Crystal  Space group  Case  Functional  Result  lab value
cesium rhenium oxide CsReO4  P2_1/c  -  PBE0  energy of formation -1.89 eV per atom  CsReO4 (Pnma): formation enthalpy -1076 kJ/mol (298 K)
MnCu3  P4/mmm  (110) surface  r2SCAN  work function 4.21 eV  -